Q: What does PBEsol (partly with r2SCAN force constants) + T-matrix and Boltzmann transport give for an In dopant on a C site in 4H-SiC (4H polytype, hexagonal (h) C site, charge +1, 2 unpaired electrons, no free-carrier scattering, 1e20 defects/cm³, averaged over directions) (remark: the same calculation in r2SCAN missed its lab check on dopants that give free carriers; the defect's scattering is probably a little low; leaves out scattering by the defect's spin or reorientation; from a small supercell, whose images affect the defect strongly; sensitive to a small gap between the defect's levels)?
A: The lattice thermal conductivity (LTC) at T = 200 K is 158 W m⁻¹ K⁻¹, the lattice thermal conductivity (LTC) at T = 400 K is 92.6 W m⁻¹ K⁻¹ and the lattice thermal conductivity (LTC) at T = 600 K is 70.1 W m⁻¹ K⁻¹.